Computed values

When Ca2HfNbSb4 (space group P2/m) is calculated with MACE-MPA-0 (machine-learned potential), the lowest zone-centre optic mode frequency (negative when imaginary) is 23.03 cm-1.

We ran PBEsol on LaZrBi (space group P4/nmm, #129) and found that its lowest zone-centre optic mode frequency (negative when imaginary) is 60.27 cm-1.